Simulation summary

vdW-DF2 run on NbW2MoCo8 (P3m1), neutral Mo-on-W antisite (next to 12 Co, 1 Nb and 3 W), 36-atom cell finished: density of states within about 0.4 eV of the Fermi level = 1.520 states/eV per atom
r2SCAN+rVV10+SOC run on orthorhombic Al3Ta5 (No. 69), Hf at the Ta position (HfTa) (14-fold site), 1/20 substitution finished: density of states within about 0.4 eV of the Fermi level = 0.492 states/eV per atom
r2SCAN run on cubic Cu3Ga (No. 221) finished: density of states within about 0.4 eV of the Fermi level = 0.285 states/eV per atom
PBEsol run on monoclinic PS2Se3Y6 (No. 12) finished: density of states within about 0.4 eV of the Fermi level = 0.381 states/eV per atom
HSE06 run on Y3GeC (Cmcm), neutral Ge-on-C antisite, 30-atom cell finished: density of states within about 0.4 eV of the Fermi level = 0.551 states/eV per atom
r2SCAN+SOC run on HfSe8Ta2Zr, neutral vacant Se site (VSe) (next to 1 Ta and 2 Zr) in a sheet, supercell of 36 atoms finished: density of states within about 0.4 eV of the Fermi level = 0.295 states/eV per atom
PBEsol run on Hf8Mo3WPb4 (I4/mmm) finished: density of states within about 0.4 eV of the Fermi level = 0.516 states/eV per atom, energy of mixing from Hf2MoPb and Hf2WPb in the P4/mmm structure = -0.219 meV/atom
v2-sregTM run on CaRuFeP2 (I-4m2), neutral Fe interstitial, 25-atom cell finished: density of states within about 0.4 eV of the Fermi level = 0.428 states/eV per atom, spin polarisation near the Fermi level = -4.54 %, net spin moment of the cell = 1.361 μB, largest spin moment on one atom = 1.155 μB
vdW-DF-cx run on tetragonal AgAu5 (No. 123) finished: density of states within about 0.4 eV of the Fermi level = 0.290 states/eV per atom
LDA+SOC run on orthorhombic Nb3Ta5W8 (No. 35), Hf at the Ta position (HfTa) (site 5 of 5), 20% Hf-doped finished: density of states within about 0.4 eV of the Fermi level = 0.790 states/eV per atom
rMS-RPBEl run on 3C-BaO3Os, neutral vacant Os site (VOs), supercell of 35 atoms finished: density of states within about 0.4 eV of the Fermi level = 0.591 states/eV per atom, spin polarisation near the Fermi level = 4.62 %, net spin moment of the cell = 2.628 μB, largest spin moment on one atom = 0.282 μB
HSE06 run on hexagonal Sb3Ti5 (No. 193) finished: density of states within about 0.4 eV of the Fermi level = 0.464 states/eV per atom, spin polarisation near the Fermi level = 9.07 %, largest spin moment on one atom = 0.653 μB
r2SCAN run on Ni2In3 (P-3m1), Ru substituting for Ni, 1 in 12 finished: density of states within about 0.4 eV of the Fermi level = 0.368 states/eV per atom
PBEsol run on A15 Mo3Si (Pm-3n), Ta substituting for Mo, 1 in 24 finished: density of states within about 0.4 eV of the Fermi level = 0.475 states/eV per atom
r2SCAN+SOC run on MgNbPd6 (P4/mmm) finished: density of states within about 0.4 eV of the Fermi level = 0.491 states/eV per atom
rVV10 run on Sn4S6SeTe (P3m1), neutral Se-on-Sn antisite (site 4 of 4), 36-atom cell finished: density of states within about 0.4 eV of the Fermi level = 0.219 states/eV per atom
HSE06 run on monoclinic AlAsGaN (No. 8), Pb at the Ga position (PbGa) (next to 3 N), 1/9 substitution finished: density of states within about 0.4 eV of the Fermi level = 0.121 states/eV per atom
HSE06 run on rhombohedral AsSbSc2 (No. 166) finished: density of states within about 0.4 eV of the Fermi level = 0.120 states/eV per atom
r2SCAN run on rhombohedral Co3FeNi3Pt (No. 166) finished: density of states within about 0.4 eV of the Fermi level = 0.850 states/eV per atom, spin polarisation near the Fermi level = -68.95 %, largest spin moment on one atom = 3.071 μB
optB88-vdW run on orthorhombic Cu4LaSc (No. 65), Fe at the Cu position (FeCu), 1/16 substitution finished: density of states within about 0.4 eV of the Fermi level = 0.787 states/eV per atom, spin polarisation near the Fermi level = -13.57 %, net spin moment of the cell = 1.531 μB, largest spin moment on one atom = 2.148 μB
r2SCAN+rVV10 run on Y2HfIr3 (P4/mmm) (remark: doubtful) finished: density of states within about 0.4 eV of the Fermi level = 0.394 states/eV per atom
r2SCAN+SOC run on hexagonal AgPd5Sn3 (No. 193), neutral vacant Pd site (VPd) (11-fold site), supercell of 36 atoms finished: density of states within about 0.4 eV of the Fermi level = 0.340 states/eV per atom
PBEsol run on monoclinic AlSr (No. 12) finished: density of states within about 0.4 eV of the Fermi level = 0.740 states/eV per atom
r2SCAN+rVV10 run on orthorhombic AuCuGa2La (No. 67) finished: density of states within about 0.4 eV of the Fermi level = 0.502 states/eV per atom
rev-vdW-DF2 run on rhombohedral Ni2PtSi3 (No. 160), neutral Si-on-Pt antisite defect (SiPt), supercell of 24 atoms finished: density of states within about 0.4 eV of the Fermi level = 0.377 states/eV per atom
r2SCAN+rVV10 run on RuNiGaAl (Pmmm), Sn substituting for Al, 12.5% Sn finished: density of states within about 0.4 eV of the Fermi level = 0.341 states/eV per atom
vdW-DF-cx run on Ti2Si (I4/mcm) finished: density of states within about 0.4 eV of the Fermi level = 0.667 states/eV per atom
rev-vdW-DF2 run on triclinic Ca3Sr2Zn2 (No. 2), neutral Sr-on-Ca antisite defect (SrCa) (3-fold site), supercell of 35 atoms finished: density of states within about 0.4 eV of the Fermi level = 1.150 states/eV per atom
r2SCAN run on rhombohedral In3Se4 (No. 166), Mo at the In position (MoIn) (6-fold site), 1/12 substitution finished: density of states within about 0.4 eV of the Fermi level = 0.257 states/eV per atom, spin polarisation near the Fermi level = -0.19 %, largest spin moment on one atom = 2.319 μB
GFN1-xTB (tight binding) run on cubic platinum monosulfide (No. 225) finished: density of states within about 0.4 eV of the Fermi level = 0.642 states/eV per atom, elastic constant C11 = 248.8 GPa, elastic constant C12 = 120.3 GPa, elastic constant C44 = -7.70 GPa
BEEF-vdW run on Fe3CoPtNi3 (Fmmm), neutral Pt vacancy, 32-atom cell finished: density of states within about 0.4 eV of the Fermi level = 0.887 states/eV per atom, spin polarisation near the Fermi level = -51.59 %, net spin moment of the cell = 47.13 μB, largest spin moment on one atom = 2.786 μB
r2SCAN run on monoclinic Cr2HfTa2Ti (No. 12) finished: density of states within about 0.4 eV of the Fermi level = 0.948 states/eV per atom, energy of mixing from TiTaCr and HfTaCr in the Imma structure = 13.84 meV/atom